cubic MgIrAgAl (F$\bar{4}$3m) (in the unit cell of MgIrRhAl) was studied in HSE06, where its lowest zone-center optical phonon frequency (negative if imaginary) equals 146.4 1/cm.

Within r2SCAN, tetragonal KNaCdSnS$_4$ (I$\bar{4}$) is found to have a lowest zone-center optical phonon frequency (negative if imaginary) of 71.28 1/cm.

Within HSE06, CuPt3Al8 (Pm-3m) is found to have a lowest zone-center optical phonon frequency (negative if imaginary) of 106.0 1/cm.

Within PBEsol, orthorhombic Sr$_2$Mg$_2$SiGe (Pmc2$_1$) is found to have a lowest zone-center optical phonon frequency (negative if imaginary) of 82.75 1/cm.

tetragonal LiSr$_2$CuO$_4$ (P4/mmm) was studied in r²SCAN+D4, where its lowest zone-center optical phonon frequency (negative if imaginary) equals 115.8 1/cm.

Within PBEsol, tetragonal ordered Cd$_{0.2}$Hg$_{0.8}$Se (I$\bar{4}$) is found to have a lowest zone-center optical phonon frequency (negative if imaginary) of 24.18 1/cm.

hexagonal Ge$_5$C (P$\bar{6}$m2) was studied in PET-OMAD-S (machine-learned potential), where its lowest zone-center optical phonon frequency (negative if imaginary) equals 38.05 1/cm.

MgZrIrIn (F-43m) (+3% biaxial strain in the (001) plane, other dimensions held) was studied in PBEsol, where its lowest zone-center optical phonon frequency (negative if imaginary) equals 107.2 1/cm.

tetragonal Ag$_2$Au (I4/mmm) (+3% equibiaxial strain in (001)) was studied in EAM (force field), where its lowest zone-center optical phonon frequency (negative if imaginary) equals 88.92 1/cm.

Within MACE-MPA-0 (machine-learned potential), cubic Ba$_2$AuAs (Fm$\bar{3}$m) is found to have a lowest zone-center optical phonon frequency (negative if imaginary) of 49.36 1/cm.

orthorhombic Sr$_3$SnO$_4$ (Amm2) was studied in r2SCAN, where its lowest zone-center optical phonon frequency (negative if imaginary) equals -238.3 1/cm.

Within r2SCAN, orthorhombic In$_4$AlAs$_2$Bi$_3$ (Imm2) is found to have a lowest zone-center optical phonon frequency (negative if imaginary) of 19.91 1/cm.

rhombohedral Pd$_5$Ge (R32) (in the unit cell of Pd$_5$Sn) was studied in PET-OMat-S (machine-learned potential), where its lowest zone-center optical phonon frequency (negative if imaginary) equals -32.55 1/cm.

Within PBEsol, Rb2PdAsP (P21/m) (+1.2% biaxial strain in the (001) plane) is found to have a lowest zone-center optical phonon frequency (negative if imaginary) of 42.24 1/cm.

Within SG4, orthorhombic Li$_2$SiSe$_3$ (Imm2) (in the unit cell of Li$_2$GeSe$_3$) is found to have a lowest zone-center optical phonon frequency (negative if imaginary) of 52.50 1/cm.

L12 Pt$_3$Al (-3.6% equibiaxial strain in (001)) was studied in PBEsol, where its lowest zone-center optical phonon frequency (negative if imaginary) equals 101.2 1/cm.

CuIn2AsSe2 (I-4m2) (+1.5% biaxial strain in the (001) plane) was studied in MACE-MPA-0 (machine-learned potential), where its lowest zone-center optical phonon frequency (negative if imaginary) equals 48.85 1/cm.

CaZrPd2 (P4/mmm) was studied in r2SCAN, where its lowest zone-center optical phonon frequency (negative if imaginary) equals 89.94 1/cm.

rhombohedral Ba$_3$SiS$_4$O (R3m) was studied in r2SCAN, where its lowest zone-center optical phonon frequency (negative if imaginary) equals 30.58 1/cm.

orthorhombic Sc$_2$Ni$_2$Ge (Immm) (+3% (010) biaxial strain, out-of-plane dimension fixed) was studied in r2SCAN, where its lowest zone-center optical phonon frequency (negative if imaginary) equals 114.0 1/cm.

Within PBEsol, ScZrRhCu (F-43m) (+0.75% biaxial strain in the (001) plane) is found to have a lowest zone-center optical phonon frequency (negative if imaginary) of 84.84 1/cm.

orthorhombic MoAl$_2$ (Cmmm) (in the unit cell of TaAl$_2$) was studied in SevenNet-l3i5 (machine-learned potential), where its lowest zone-center optical phonon frequency (negative if imaginary) equals 74.90 1/cm.

Within r²SCAN+D3(BJ), CdI2-type vanadium ditelluride (under +4.5% shear between [1$\bar{1}$00] and [11$\bar{2}$0]) is found to have a lowest zone-center optical phonon frequency (negative if imaginary) of 102.2 1/cm.

hexagonal GdCuO$_2$ (P6$_3$/mmc) (under 3 GPa) was studied in HSE06, where its lowest zone-center optical phonon frequency (negative if imaginary) equals 27.37 1/cm.